DFT (r2SCAN) predicts that layered hexagonal MgMoN2 (-1.5% (0001) biaxial strain) (remark: doubtful) has a mean electron mass of 0.68 m_e.
MACE-MPA-0 (machine-learned potential) gives trigonal PbBi2O6 in P-31m a shear modulus (Hill average) of 30.77 GPa, a Young's modulus (Hill average) of 79.97 GPa, an elastic constant C11 of 159.4 GPa, an elastic constant C12 of 86.78 GPa, an elastic constant C13 of 40.38 GPa and an elastic constant C33 of 56.66 GPa.